| Formula | System | Functional | Remark | Calculated host bandgap before doping [eV] | Calculated lowest unoccupied minus highest occupied band energy in the doped supercell over the k-point set [eV] |
|---|---|---|---|---|---|
| InAs (F-43m) with Sb on 1.56% of the As sites (2.8×10²⁰ cm⁻³) | periodic array of neutral dopants, at the undoped r2SCAN+rVV10 lattice, no spin-orbit coupling | TASK on r²SCAN geometries | not checked against measurements | 0.655 | 0.655 |